Simulation summary

[r2SCAN meta-GGA] HfZrO4 (Pc), Sc on Hf's site next to Ta on Hf's site, an ordered alloy (remark: some electrons of Sc_Hf–Ta_Hf(-4) may be the host's own): transition level above valence band (-1/-4) = 4.40 eV